Calculated properties

| compound | space group | system | functional | remark | result |
|---|---|---|---|---|---|
| amorphous Si3N4 slab with 4.3 F/nm² and 4.3 NH/nm² on its surface | - | surface N atom (bonded to 2 H and 2 Si; donating an H bond to Br; 0.8 Å below the adsorbate-free surface's top heavy atom) beside reacted HBr (split into Br (with no bond to the surface) and H (on N)), coverage 0.86 per nm² | r2SCAN on r2SCAN+rVV10 geometries | one small patch, and a learned potential made the glass; the surface is metastable, as it has a lower form; other products may be lower | Bader charge of N (ground state) -1.82 e; Bader charge of N (with the core hole, counting its charge) -1.53 e |
| hydrogenated amorphous silicon carbide (SiC:H) with 42% H (modelled as Si40C44H60) | - | one CH4 molecule, at one cell's bottleneck, in a ring of 9 Si and 9 C atoms, centred 1.29 Å from the nearest atom of the undisturbed glass, closest contact H to H 1.69 Å, at the transition state | r2SCAN+rVV10 | the glass is a bond-switching model | harmonic wavenumber of the guest with the glass held still (13th highest mode) 370 cm-1; harmonic wavenumber of the guest with the glass held still (14th highest mode) 290 cm-1 |
| otherwise H-terminated Ge(001)-(2×1) | - | reaction SiCl3* + H* → SiCl2* + HCl(g) (elimination from an adsorbed fragment; the group's Cl leaves with the other site's H, and its Si atom bonds to that site) at neighbouring atoms of two dimers in one row (Ge-SiCl3 and Ge-H), 2.56 nm² cell | r2SCAN+rVV10 | - | Cl-H distance at the transition state (a bond that the reaction forms) 1.41 Å; Si-Ge distance at the transition state (a bond that the reaction forms) 3.18 Å; Si-Cl distance at the transition state (a bond that the reaction breaks) 2.71 Å; Ge-H distance at the transition state (a bond that the reaction breaks) 2.05 Å; lower bound on the transition state's imaginary frequency 305 cm-1 |
| (111) face of Si with one Si–H bond per top-layer atom | - | ordered monolayer of the alkene C8H3F5 (Si-H* + R-CH=CH2 → Si-CH2CH2R*, R = pentafluorophenyl), 3.13 molecules per nm², 2 per cell | BEEF-vdW on rev-vdW-DF2 geometries | not checked against measurements | reaction energy per molecule (from the uncoated surface and the gas, negative if favourable) -1.54 eV |
| C | Fd-3m | B on C's site next to interstitial C, charge 0, spin 1/2, about Cs symmetry, nucleus: C with 4 C at 1.44 to 1.58 Å, 2.2 Å from the atom with the most spin, mean of 2 alike | DD-PBE0 on HSE06 geometries | - | isotropic ¹³C hyperfine coupling a 70.1 MHz; axial ¹³C hyperfine coupling b (A∥ = a + 2b) 6.22 MHz; net spin on the atom (in its Voronoi cell) 0.046 electrons |
| zinc-blende BN | - | Zr on the B site, neutral, 1 unpaired electron, 1e20 defects/cm³ | HSE06 (partly with r2SCAN force constants) + T-matrix and Boltzmann transport | the same calculation in r2SCAN missed its lab check; leaves out scattering by the defect's spin or reorientation; from a small supercell, whose images affect the defect strongly; the force constants are rough | lattice thermal conductivity at 300 K (with only the defect's mass change) 362 W/(m K); lattice thermal conductivity at 300 K (with only the defect's force-constant change) 301 W/(m K) |
| RhSi | Pnma | free-standing 0.31 nm thick (010) film, 2 atomic layers, 300 K, current along [100] | PBEsol on rescaled r2SCAN geometries | not checked against measurements; very sensitive to the Fermi level | ratio to the bulk's conductivity (at the same constant relaxation time) 6.50 |
| alpha-quartz GeO2 | P3121 | Hf on Ge's site next to a vacancy of O, charge +1, spin 1/2, about C1 symmetry, nucleus: O with 2 Ge at 1.74 to 1.75 Å, 3.36 Å from the atom with the most spin | PBEsol on HSE06 geometries | this charge is never the stable one | isotropic ¹⁷O hyperfine coupling a -7.43 MHz; axial ¹⁷O hyperfine coupling b (A∥ = a + 2b) -0.72 MHz; quadrupole coupling eQVzz/h of ¹⁷O -7.24 MHz; net spin on the atom (in its Voronoi cell) 0.012 electrons |
| amorphous In-Zn oxide (In:Zn = 1:2) | - | O atom (bonded to 3 In and 1 Zn; 3.93 Å from the defect) at an O vacancy holding two H (charge +2; as one H on metal and a hydroxyl; the missing O was bonded to 1 In and 3 Zn; nearest metals Zn at 1.9 Å, Zn at 2.0 Å, In at 2.2 Å, Zn at 2.2 Å and Zn at 2.8 Å) | r²SCAN | such values missed their lab check; a learned potential made the glass; the sign means little, as η is near 1 | quadrupole coupling C_Q of ¹⁷O 2.65 MHz; field-gradient asymmetry η 0.92 |
| Ru(0001) with no preadsorbed species | - | band of the umbrella of CH3 bonded to N (mixed with the antisymmetric deformation of CH3 bonded to N; 10 modes per cell) at the reacting site after the step Ta(NMe2)5 → Ta(NMe2)4* + NMe2*, 1.0 nm² cell | GGA-PBEsol | such values missed their lab check in r2SCAN+rVV10; another conformer than in r2SCAN+rVV10; the product may have lower forms | harmonic wavenumber (intensity-weighted mean) 1364 cm-1 |
| amorphous ternary oxide containing gallium and zinc in a mole ratio of 5 to 1 | - | O atom (bonded to 3 Ga; 2.97 Å from the defect) at an O vacancy (charge +2; the missing O was bonded to 3 Ga; nearest metals Ga at 1.9 Å, Ga at 2.6 Å, Ga at 2.8 Å, Ga at 3.0 Å and Ga at 3.0 Å) | LAK on r2SCAN geometries | such values missed their lab check; a learned potential made the glass; includes a lasting rearrangement of the glass | quadrupole coupling C_Q of ¹⁷O 4.71 MHz |
| HfZrO4 | P21 | Rh on Hf's site, an ordered alloy | r2SCAN with HSE06 band edges | a charge may not be stable; the carriers may be the host's own | highest stable charge 3 e |
| monoclinic HfO2 | P21/c | Ca on Hf's site next to N on O's site, charge 0, spin 1/2, on the O site with 3 Hf at a mean 2.08 Å, about C1 symmetry, nucleus: Hf with 6 O at 2.05 to 2.25 Å and 1 N at 2.40 Å, 2.4 Å from the atom with the most spin | HSE | the isotropic part lacks core polarization | principal ¹⁷⁷Hf hyperfine value (smallest in size) -6.94 MHz; principal ¹⁷⁷Hf hyperfine value (middle in size) -10.4 MHz; principal ¹⁷⁷Hf hyperfine value (largest in size) -12.2 MHz |
| cubic Y2O3 | - | defect pair of an O self-interstitial and Hf on the Y site, charge -2, C1 symmetry | RPBE at r2SCAN's lattice | - | bond length O-Hf (at the defect) 2.080 Å |
| amorphous oxide with a metal composition of In:Ga:Zn = 1:2:1 | - | O atom (bonded to 1 In and 2 Ga at 1.85 to 2.16 Å), defect-free, quenched sample 7 | LAK on r2SCAN geometries | such values missed their lab check; a learned potential made the glass | quadrupole coupling C_Q of ¹⁷O 5.38 MHz |
| scandium-doped ZrO2, antipolar orthorhombic phase (Pbca), 12.5% of cation sites doped, 3.12% of oxygen sites vacant as compensation | - | clamped to the polar phase's (001) plane at 0% biaxial strain, in its own lowest orientation, one quasi-random Zr28Sc4O62 cell | r2SCAN+rVV10 | - | effective coordination number of Sc 6.4; mean bond length of Sc 2.144 Å; effective coordination number of Zr 6.6; mean bond length of Zr 2.144 Å; effective coordination number of O 3.4; mean bond length of O 2.145 Å |